barium zincate (R3̄m) | HSE06 | computed smallest direct gap: 4.607 eV